First-principles data

formula, system, theory, remark, result
a free-standing (011) film of 8 cation layers cut from monoclinic (P21/c) HfO2, with 1 × (O replaced by 2 Cl) on each face per 37 Å² cell, one-shot HSE06 on r²SCAN+rVV10 orbitals and geometries, not checked against measurements; the k-mesh can miss a band edge, "χ (bulk CBM, two-surface average) 3.76 eV"
Pca2_1 Hf0.5Zr0.5O2 (111) slab in vacuum (5 cation layers), "polar axis c, Hf and Zr in alternate planes, in-plane lattice relaxed, with areas as cut, bare", r²SCAN+rVV10, not checked against measurements; the k-mesh can miss a band edge, "E_vac − E_CBM(bulk) at the positive polar face 1.68 eV; electron affinity E_vac − EC (bulk EC, surface with negative bound polarization charge) 3.78 eV"
a free-standing (101) film of 7 cation layers cut from non-polar orthorhombic (Pbcn) ZrO2, "indexed on a 5.0 × 5.6 × 5.2 Å cell, bare", one-shot HSE06 on r²SCAN+rVV10 orbitals and geometries, not checked against measurements; the Pbcn crystal isn't quite a minimum; the k-mesh can miss a band edge, "electron affinity (E_vac − bulk EC), higher-E_vac face 1.25 eV; bulk-referenced electron affinity (lower-vacuum-level side) 0.65 eV"